Computed values

With r²SCAN ΔSCF on r²SCAN+rVV10 geometries, we obtain for an O atom (in C4H10AlO; bonded to C and Al, and to Hf of the surface) of the adsorbed product of the step O-H* + AlMe2(OiPr) → O-AlMe(OiPr)* + CH4 on hydroxylated monoclinic HfO2(-111) slab carrying 2.3 terminal OH groups, 2.3 bridging OH groups and 2.3 H2O molecules per square nanometer of surface (adsorbed at an areal density of 0.76/nm²) (remark: its lab check passed, but had no case like this; the product may have lower forms) a core-level O 1s binding energy (from the vacuum level of the adsorbate-free surface, calibrated to one measured line) of 536.53 eV, a core-level O 1s binding-energy shift (relative to the substrate's own line) of 1.79 eV, an initial-state part of the O 1s shift (relative to the substrate's own line) of 0.84 eV and a final-state (screening) part of the O 1s shift (relative to the substrate's own line) of 0.95 eV.